Formula, Symmetry, System, Theory, Remark, Result
A-type lanthanum oxide, -, "Fe_{La}, net charge +1, S = 3 spin state, roughly Cs-symmetric", r²SCAN on HSE06 geometries, -, spin population summed over all Fe atoms 4.06 electrons; spin population summed over all La atoms 0.03 electrons; spin population summed over all O atoms 1.91 electrons
monoclinic gallium oxide, -, "(Li_{Ga} + N_{O}) complex, charge +2, spin 1/2, on the Ga site with 4 O at a mean 1.84 Å and the O site with 3 Ga at a mean 1.87 Å, about C1 symmetry, nucleus: Ga with 4 O at 1.83 to 1.88 Å, 5.49 Å from the atom with the most spin", PBEsol on HSE06 geometries, the isotropic part lacks core polarization, isotropic hf interaction constant a of ⁶⁹Ga 12.8 MHz; ⁶⁹Ga anisotropic hyperfine parameter b (A∥ = a + 2b) 0.71 MHz
"O2 adsorbed on GaN(0001), with three F for every four top Ga atoms", -, "coverage 0.95 per nm², intact", rev-vdW-DF2//r²SCAN+rVV10, not checked against measurements; the slab has an unscreened polarization field, adsorption energy (negative if bound) -0.09 eV
reaction Ti(CH3CH(CH3)O)4* → Ti(CH3CH(CH3)O)3(CH3C(CH3)O)* + H* on Si-terminated C54-TiSi2(111) precovered with 17.6 Ti per nm², -, supercell area of 1.82 nm², optB88-vdW//rev-vdW-DF2, "the same calculation in rev-vdW-DF2 missed its lab check on clean surfaces' barriers; the surface itself rearranges; only an estimate, as no saddle converged", "transition-state energy referenced to the vapour-phase reactant -5.12 eV; transition-state destabilization relative to the clean surface, both energies referenced to the gas (positive = less stable) -4.18 eV"
aluminum at the (0001)/(0001) ruthenium–titanium coincidence interface, -, "Γ = 1/1.01 atoms/nm², 16:13 interface supercell, twisted by 13.9°, Ti lattice strained 2.2% and 2.2%", RPBE, "the same calculation in r2SCAN missed its lab check; an idealized interface, with no sites tried inside the Ti; the conductor would break within itself first", "Rice-Wang ΔW_sep per solute, solute retained on the cleaved Ru surface (< 0 embrittling) -0.63 eV"
Si etch reaction in which HF₂⁻(aq) accompanied by NH₄⁺(aq) cleaves the Si-Si bond of the model cluster SiHF₂-SiH₃, -, "3 more waters included explicitly, 1 mol dm⁻³ etchant with its components already associated, proceeds associatively", PBE0-D3(BJ)/SMD//B3LYP-D4, "this method missed its lab check; in ωB97M-V/SMD it lies below a neighboring minimum, so is no barrier from that side", "ΔG_TS4 relative to the sum of the isolated reactants (transfer of 2 H, T = 25 °C) 31.1 kJ/mol"
"one Nb atom on suspended single-layer 1T-TiS₂ with a closest-spaced pair of V_S, one per face", -, -, rev-vdW-DF2 on r²SCAN+rVV10 geometries, not checked against measurements; the empty opening is metastable; a trap on the path costs more to leave; assumes that the spin changes freely, "Eb for penetration through the sheet, from the landing site 0.59 eV"
"thermal ALD of Ru on Ru(0001) from Ru(cymene)(tmm), then chd", -, "doses: 10 Pa for 2 s then 100 Pa for 10 s, with 5 s purges, chd: 1,3-cyclohexadiene, cymene: p-cymene, tmm: trimethylenemethane", a mean-field microkinetic model on optB88-vdW//rev-vdW-DF2 (worse than guessing on published processes), "this model missed its lab check; the model has no sink for the precursor's carbon, so any that stays limits growth; no growth of Ru, with solid C favoured; that may be false, as this functional puts deposition too far uphill", net Ru gain per ALD cycle at a substrate temperature of 300 °C 0.00 atoms/nm²
In-Ga-O in the amorphous phase (In:Ga at. ratio 1:2), -, "In atom (bonded to 5 O at 2.07 to 2.21 Å), quenched structure 8, no defects", LAK on r²SCAN geometries, "such values missed their lab check, which had only other elements; a learned potential made the glass; the sign means little, as η is near 1", ¹¹⁵In C_Q -184 MHz
reaction Ir(Me-amd)(CO)2* → Ir(Me-amd)(CO)* + CO* on Ir(111) precovered with 11.2 Al per nm², -, "1.61 nm² cell, Me-amd: N,N'-dimethylacetamidinate", rev-vdW-DF2, "the barrier may be far too high, as the path may not begin at the reactant's lowest pose; the surface itself rearranges; the search may have missed a lower arrangement of the layer", "Ir–C distance in the transition state, breaking bond 2.85 angstrom; abs(ν_imag) at the TS, rigid slab 73 1/cm; transition-state net Bader charge of the adsorbate -3.02 e; ZPE(TS) − ZPE(reactant state) -0.05 eV"
ScAl, "Pm3̄m, no. 221", "vacancy-mediated Ir diffusion, Al-site substitutional–vacancy pair, vacancy also on the Al site", RPBE on r²SCAN geometries, not checked against measurements, binding energy of the solute–vacancy pair (positive values mean binding) 0.28 eV
Ga-Zn-O in the amorphous phase (Ga:Zn at. ratio 2:1), -, "H atom (neighbours Ga at 1.69 Å (which has 2 O), Zn at 1.83 Å (4 O); nearest O at 2.58 and 2.77 Å) at an O vacancy holding one H (charge 0; as H on metal; the missing O was bonded to 2 Ga and 1 Zn; nearest metals Zn at 1.7 Å, Ga at 2.1 Å, Ga at 2.5 Å, Ga at 3.0 Å and Ga at 3.2 Å)", HSE06 on r²SCAN geometries, a learned potential made the glass; it may ionize in a larger cell; this form is never the stable one in HSE06, s-projected atomic spin population (PAW sphere) 0.026 electrons
substitutional N on an O site with added F near the amorphous HfO₂/amorphous In₂O₃ interface, -, 2.3 Å from interface 1 on the amorphous In₂O₃ side, HISS, one site in one model; includes a wider rearrangement of the stack; an unsure charge correction; its depth differs with its charge; not checked against measurements, "F binding energy with EF at the valence band edge of a-In₂O₃ (free-atom reference, positive = bound) 2.63 eV; detachment energy of fluorine as a free atom when the Fermi level lies at midgap of amorphous In₂O₃ 4.16 eV"
amorphous 1:1:2 indium-gallium-zinc oxide, -, "O atom (bonded to 2 Ga and 1 Zn; 3.37 Å from the defect) at interstitial H (charge -1; as H on metal; nearest metals Zn at 1.7 Å, Ga at 1.7 Å, Zn at 2.6 Å, Ga at 3.2 Å and In at 3.3 Å)", r2SCAN, such values missed their lab check; a learned potential made the glass; usually not the lowest form at this charge; includes a lasting rearrangement of the glass, C_Q(¹⁷O) 5.35 MHz; EFG asymmetry parameter η 0.17
AbbA–CaaC–AbbA–BccB-stacked 4L GaSe, -, "sites labeled bottom to top, uppercase for anions and lowercase for cations", rev-vdW-DF2 with spin-orbit coupling, not checked against measurements, share of the CBM partial charge density in layer 1 from the bottom 22 %; share of the CBM partial charge density in layer 2 from the bottom 30 %; share of the CBM partial charge density in layer 3 from the bottom 28 %; share of the CBM partial charge density in layer 4 from the bottom 20 %
gaseous RhF2(NH2), -, name: amidodifluororhodium, binary-encounter-Bethe (BEB) theory on G0W0 levels//ωB97X-D3(BJ), not checked against measurements; a ground state's spin is unsure, total electron impact ionisation cross-section at 100 eV 10.9 Å²; total electron impact ionisation cross-section at 200 eV 9.49 Å²; total electron impact ionisation cross-section at 500 eV 6.03 Å²; total electron impact ionisation cross-section at 1000 eV 3.78 Å²